compound & method & remark & log10 rate constant (upper bound, cm3 molecule-1 s-1, 100 °C, high-P limit) & log10 rate constant (upper bound, cm3 molecule-1 s-1, 200 °C, high-P limit) & log10 rate constant (upper bound, cm3 molecule-1 s-1, 300 °C, high-P limit) & log10 rate constant (upper bound, cm3 molecule-1 s-1, 400 °C, high-P limit) \\
\hline
the gas-phase ligand exchange Hf(CH3O)(CH3)3 + Al(CH3)3 → Hf(CH3)4 + Al(CH3O)(CH3)2 & collision-limit rate theory on PBE0-D3(BJ)//ωB97X-D3(BJ) & not checked against measurements; no saddle was found, and the real rate may be far lower & -17.3 & -15.6 & -14.4 & -13.6 \\